First-principles data

## the second intermediate in the aqueous cleavage of the In-As bond of In(OH)2(H2O)-AsH2 (a cluster model of InAs) by HF, 6 further explicit waters, etchant at 1 mol/L, a path on which the metal first binds the new group; at this point: with the bond whole and a new group other than water on the metal
B3LYP-D4/C-PCM results
In–As_LG distance (LG: leaving group): 2.793 angstrom
indium–fluorine distance in the new bond: 2.126 angstrom
∠(new bond, bond to LG): 95 °